Calculated properties

When the Mo_Cu-O_i pair in cubic copper (Fm-3m) (supercell of 108 sites, pair distance 4.12 Å, 1 shared host neighbour, O with 6 neighbouring Cu) is calculated with r2SCAN (remark: not checked against measurements), the Eb (positive if bound) is 0.060 eV.

We ran r2SCAN on the Ti_Mo-N_i pair in cubic molybdenum (Im-3m) (108 atoms in the defect-free supercell) (remark: not checked against measurements; the interaction reaches far, so further shells and periodic images may matter) and found that its maximum binding energy among the configurations examined (attraction positive) is 0.610 eV.

When one Pt atom on suspended single-layer 1T-PtSe2 with a closest-spaced pair of V_Se, one per face is calculated with r²SCAN+rVV10 (remark: this method missed its lab check), the binding energy at the most stable site, relative to the free atom (positive = bound) is 6.12 eV, the ETS (through-sheet penetration, free atom = 0) is -4.26 eV, the formation energy at the most stable site, referenced to bulk Pt is -0.01 eV, the E_f of the penetration transition state (μ_Pt = bulk Pt) is 1.85 eV, the energy at the most stable site relative to an adatom on the pristine sheet is -2.59 eV and the transition-state energy of through-layer migration, adatom on the pristine layer as reference is -0.72 eV.

When the Mo_Al-N_i pair in cubic aluminum (Fm-3m) (108-site cell, 2.12 Å separation, no common host neighbours, N with 3 Al neighbours) is calculated with RPBE on rescaled r²SCAN geometries (remark: not checked against measurements; takes r2SCAN's k-mesh correction, which is too large for this functional; the interaction reaches far, so further shells and periodic images may matter), the Eb (positive if bound) is -0.689 eV.

When Ni adatom on freestanding 1H-MoS2 (monolayer) with a triple S-column vacancy around one ring is calculated with rev-vdW-DF2 on r²SCAN+rVV10 geometries (remark: the same calculation in r2SCAN+rVV10 missed its lab check), the binding energy at the most stable site, relative to the free atom (positive = bound) is 4.91 eV, the ETS (through-sheet penetration, free atom = 0) is -4.32 eV, the energy at the most stable site relative to an adatom on the pristine sheet is -1.49 eV and the transition-state energy of through-layer migration, adatom on the pristine layer as reference is -0.90 eV.

When a single Na adatom on free-standing pristine monolayer 1H-MoS2 under 6% biaxial tensile strain is calculated with HSE06+rVV10 on r²SCAN+rVV10 geometries (remark: the same calculation in r2SCAN+rVV10 missed its lab check), the binding energy at the most stable site, relative to the free atom (positive = bound) is 2.55 eV and the ETS (through-sheet penetration, free atom = 0) is 1.27 eV.

When one Al atom on free-standing graphene with a six-atom hole (one ring) whose 6 rim atoms are replaced by O is calculated with r²SCAN+rVV10 (remark: this method missed its lab check), the binding energy at the most stable site, relative to the free atom (positive = bound) is 0.97 eV, the formation energy at the most stable site, referenced to bulk Al is 2.76 eV and the energy at the most stable site relative to an adatom on the pristine sheet is 0.10 eV.

When Mn adatom on free-standing DV-graphene is calculated with rev-vdW-DF2 on r²SCAN+rVV10 geometries (remark: the same calculation in r2SCAN+rVV10 missed its lab check), the binding energy at the most stable site, relative to the free atom (positive = bound) is 4.89 eV, the ETS (through-sheet penetration, free atom = 0) is -4.65 eV, the energy at the most stable site relative to an adatom on the pristine sheet is -4.69 eV and the transition-state energy of through-layer migration, adatom on the pristine layer as reference is -4.45 eV.